DFT results

[DFT-PBEsol] wurtzite AlN alloyed with Mg and Mo at 12.5% and 4.17% of the cation sites, respectively, cell and ions relaxed to zero stress, single Al40Mg6Mo2N48 SQS cell: static dielectric constant perpendicular to c at fixed strain = 9.47, static dielectric constant parallel to c at constant strain, ε∥^S = 12.27
[DFT-r2SCAN] Hf-doped wurtzite Al0.67Sc0.33N with Hf on 6.25% of cation sites and charge-compensating vacancies on 2.08% of cation sites, cell and ions relaxed to zero stress, single Al28Sc16Hf3N48 SQS cell: static dielectric constant perpendicular to c at fixed strain = 9.81, static dielectric constant parallel to c at constant strain, ε∥^S = 14.22
[r²SCAN+rVV10] wurtzite AlN alloyed with Mg and Ti at 16.7% and 16.7% of the cation sites, respectively, (0001) film, +1% biaxial strain, one Al32Mg8Ti8N48 SQS (remark: not checked against measurements): static dielectric constant perpendicular to c at fixed strain = 9.48, static dielectric constant parallel to c at constant strain, ε∥^S = 12.19
[DFT-HSE06] wurtzite GaN alloyed with Zn and Mo at 6.25% and 2.08% of the cation sites, respectively, cell and ions relaxed to zero stress, single Ga44Zn3MoN48 SQS cell (remark: not checked against measurements): static dielectric constant perpendicular to c at fixed strain = 9.96, static dielectric constant parallel to c at constant strain, ε∥^S = 11.61
[r²SCAN+rVV10] Zr-doped wurtzite GaN with Zr on 6.25% of cation sites and charge-compensating vacancies on 2.08% of cation sites, cell and ions relaxed to zero stress, single Ga44Zr3N48 SQS cell (remark: not checked against measurements): static dielectric constant perpendicular to c at fixed strain = 10.17, static dielectric constant parallel to c at constant strain, ε∥^S = 11.58
[DFT-HSE06] wurtzite AlN alloyed with Ca and Ta at 16.7% and 8.33% of the cation sites, respectively, cell and ions relaxed to zero stress, single Al36Ca8Ta4N48 SQS cell: static dielectric constant perpendicular to c at fixed strain = 9.28, static dielectric constant parallel to c at constant strain, ε∥^S = 11.07
[DFT (LDA)] wurtzite AlN with O on 6.25% of the anion sites and compensating vacancies on 2.08% of the cation sites, (0001) film at 0% biaxial strain, Al47N45O3 cell (remark: not checked against measurements): static dielectric constant perpendicular to c at fixed strain = 7.85, static dielectric constant parallel to c at constant strain, ε∥^S = 9.63
[DFT-PBEsol] wurtzite GaN alloyed with Li and P at 8.33% and 8.33% of the cation sites, respectively, cell and ions relaxed to zero stress, single Ga40Li4P4N48 SQS cell (remark: not checked against measurements): static dielectric constant perpendicular to c at fixed strain = 11.60, static dielectric constant parallel to c at constant strain, ε∥^S = 13.49
[DFT-r2SCAN] Ga-doped wurtzite Al0.75Sc0.25N with Ga on 25% of cation sites, cell and ions relaxed to zero stress, single Al24Sc12Ga12N48 SQS cell: static dielectric constant perpendicular to c at fixed strain = 9.55, static dielectric constant parallel to c at constant strain, ε∥^S = 12.04
[DFT-PBEsol] wurtzite AlN alloyed with Mg and Hf at 16.7% and 16.7% of the cation sites, respectively, cell and ions relaxed to zero stress, single Al32Mg8Hf8N48 SQS cell: static dielectric constant perpendicular to c at fixed strain = 9.48, static dielectric constant parallel to c at constant strain, ε∥^S = 12.79
[r²SCAN+rVV10] wurtzite-phase AlN in which 12.5% of the cations are replaced by magnesium and 12.5% by zirconium, with the substituents filling entire cation columns along the polar axis, variable-cell relaxation to zero stress, Al36Mg6Zr6N48 supercell: static dielectric constant perpendicular to c at fixed strain = 8.84, static dielectric constant parallel to c at constant strain, ε∥^S = 12.18
[DFT-PBEsol] wurtzite AlN alloyed with Mg and Ti at 12.5% and 12.5% of the cation sites, respectively, cell and ions relaxed to zero stress, single Al36Mg6Ti6N48 SQS cell: static dielectric constant perpendicular to c at fixed strain = 9.58, static dielectric constant parallel to c at constant strain, ε∥^S = 12.33
[DFT (LDA)] Y-doped wurtzite AlN with Y on 41.7% of cation sites, cell and ions relaxed to zero stress, single Al28Y20N48 SQS cell: static dielectric constant perpendicular to c at fixed strain = 11.31, static dielectric constant parallel to c at constant strain, ε∥^S = 14.92
[DFT (LDA)] wurtzite Al0.75Sc0.25N in which Be replaces 4.17% of the cations and O replaces 4.17% of the anions, cell and ions relaxed to zero stress, single Al34Sc12Be2N46O2 SQS cell: static dielectric constant perpendicular to c at fixed strain = 9.33, static dielectric constant parallel to c at constant strain, ε∥^S = 12.73
[DFT-HSE06] Lu-doped wurtzite AlN with Lu on 4.17% of cation sites, cell and ions relaxed to zero stress, single Al46Lu2N48 SQS cell: static dielectric constant perpendicular to c at fixed strain = 7.94, static dielectric constant parallel to c at constant strain, ε∥^S = 9.48
[DFT-PBEsol] Sc-doped wurtzite AlN with Sc on 8.33% of cation sites, cell and ions relaxed to zero stress, single Al44Sc4N48 SQS cell: static dielectric constant perpendicular to c at fixed strain = 8.70, static dielectric constant parallel to c at constant strain, ε∥^S = 10.67
[DFT-HSE06] w-Zn0.67Mg0.33O containing uncompensated V_O at 6.25% of the O sites, cell and ions relaxed to zero stress, single Zn32Mg16O45 SQS cell (remark: not checked against measurements): static dielectric constant perpendicular to c at fixed strain = 8.15, static dielectric constant parallel to c at constant strain, ε∥^S = 9.25
[DFT (LDA)] Lu-doped wurtzite Al0.83Sc0.17N with Lu on 12.5% of cation sites, cell and ions relaxed to zero stress, single Al34Sc8Lu6N48 SQS cell: static dielectric constant perpendicular to c at fixed strain = 9.54, static dielectric constant parallel to c at constant strain, ε∥^S = 12.96
[DFT-PBEsol] wurtzite GaN alloyed with Mg and Ge at 12.5% and 12.5% of the cation sites, respectively, cell and ions relaxed to zero stress, single Ga36Mg6Ge6N48 SQS cell (remark: not checked against measurements): static dielectric constant perpendicular to c at fixed strain = 10.31, static dielectric constant parallel to c at constant strain, ε∥^S = 11.41
[DFT-PBEsol] wurtzite AlN alloyed with Sr and Si at 4.17% and 4.17% of the cation sites, respectively, cell and ions relaxed to zero stress, single Al44Sr2Si2N48 SQS cell: static dielectric constant perpendicular to c at fixed strain = 8.73, static dielectric constant parallel to c at constant strain, ε∥^S = 10.90
[DFT-PBEsol] wurtzite AlN doped with 8.33% La on the cation sites, with the dopants aligned in continuous columns along the c axis, variable-cell relaxation to zero stress, Al44La4N48 supercell: static dielectric constant perpendicular to c at fixed strain = 10.17, static dielectric constant parallel to c at constant strain, ε∥^S = 11.02
[DFT (LDA)] Zr-doped wurtzite Al0.75Sc0.25N with Zr on 6.25% of cation sites and charge-compensating vacancies on 2.08% of cation sites, (0001) film, +1% biaxial strain, one Al32Sc12Zr3N48 SQS (remark: not checked against measurements): static dielectric constant perpendicular to c at fixed strain = 10.16, static dielectric constant parallel to c at constant strain, ε∥^S = 16.99
[DFT-PBEsol] Si-doped wurtzite ZnO with Si on 2.08% of cation sites and charge-compensating vacancies on 2.08% of cation sites, cell and ions relaxed to zero stress, single Zn46SiO48 SQS cell (remark: not checked against measurements): static dielectric constant perpendicular to c at fixed strain = 10.17, static dielectric constant parallel to c at constant strain, ε∥^S = 11.12
[DFT-r2SCAN] wurtzite GaN alloyed with Sr and Ti at 8.33% and 8.33% of the cation sites, respectively, cell and ions relaxed to zero stress, single Ga40Sr4Ti4N48 SQS cell (remark: not checked against measurements): static dielectric constant perpendicular to c at fixed strain = 11.18, static dielectric constant parallel to c at constant strain, ε∥^S = 13.36
[DFT (LDA)] Mg-doped wurtzite ZnO with Mg on 16.7% of cation sites, (0001) film, -1% biaxial strain, one Zn40Mg8O48 SQS (remark: not checked against measurements): static dielectric constant perpendicular to c at fixed strain = 8.20, static dielectric constant parallel to c at constant strain, ε∥^S = 8.94
[DFT-r2SCAN] Ca-doped wurtzite ZnO with Ca on 8.33% of cation sites, (0001) film, +2% biaxial strain, one Zn44Ca4O48 SQS (remark: not checked against measurements): static dielectric constant perpendicular to c at fixed strain = 9.08, static dielectric constant parallel to c at constant strain, ε∥^S = 10.54
[r²SCAN+rVV10] Sc-doped wurtzite GaN with Sc on 66.7% of cation sites, cell and ions relaxed to zero stress, single Sc32Ga16N48 SQS cell (remark: not checked against measurements): static dielectric constant perpendicular to c at fixed strain = 12.04, static dielectric constant parallel to c at constant strain, ε∥^S = 36.24
[DFT-r2SCAN] La-doped wurtzite Al0.67Sc0.33N with La on 2.08% of cation sites, cell and ions relaxed to zero stress, single Al31Sc16LaN48 SQS cell: static dielectric constant perpendicular to c at fixed strain = 9.95, static dielectric constant parallel to c at constant strain, ε∥^S = 13.63
[DFT-HSE06] wurtzite GaN with Be on 12.5% of the cation sites and Sn on 12.5% of the cation sites, stress-free, one quasi-random Ga36Be6Sn6N48 cell (remark: not checked against measurements): static dielectric constant perpendicular to c at fixed strain = 10.14, static dielectric constant parallel to c at constant strain, ε∥^S = 11.35
[DFT-r2SCAN] wurtzite AlN with Be on 12.5% of the cation sites and Ge on 12.5% of the cation sites, stress-free, one quasi-random Al36Be6Ge6N48 cell: static dielectric constant perpendicular to c at fixed strain = 8.57, static dielectric constant parallel to c at constant strain, ε∥^S = 9.98
[r²SCAN+rVV10] Sc-doped wurtzite GaN with Sc on 50% of cation sites, (0001) film, -2% biaxial strain, one Ga24Sc24N48 SQS (remark: not checked against measurements): static dielectric constant perpendicular to c at fixed strain = 10.78, static dielectric constant parallel to c at constant strain, ε∥^S = 13.51
[r²SCAN+rVV10] wurtzite AlN with Ga on 12.5% of the cation sites and La on 12.5% of the cation sites, stress-free, one quasi-random Al36Ga6La6N48 cell: static dielectric constant perpendicular to c at fixed strain = 10.80, static dielectric constant parallel to c at constant strain, ε∥^S = 12.73